DFT results

According to r²SCAN, the substitutional-interstitial Mg-H pair (Mg on the Cu site) in cubic Cu (space group Fm$\bar{3}$m, cubic) (separated by 2.02 Å, 4 host atoms adjacent to both, 5 Cu around H, 108-site supercell) has a minimum H-Cu distance of 1.72 Å.